Calculated properties

Pd4Se in P-421c by GGA-PBEsol => ΔH_f -0.17 eV/atom
orthorhombic NbPO5 in Pnma by GGA-PBEsol => ΔH_f -2.58 eV/atom